r2SCAN + T-matrix and Boltzmann transport predicts that S on C's site in 4H-SiC (P63mc) (4H polytype, hexagonal (h) C site, neutral, 1e20 defects/cm³, averaged over directions) (remark: this method missed its lab check) has a lattice thermal conductivity (T = 300 K, boundary mean free path Λb = 20 nm) of 24.3 W m⁻¹ K⁻¹, a lattice thermal conductivity (T = 300 K, boundary mean free path Λb = 100 nm) of 53.2 W m⁻¹ K⁻¹ and a lattice thermal conductivity (T = 300 K, boundary mean free path Λb = 1000 nm) of 113 W m⁻¹ K⁻¹.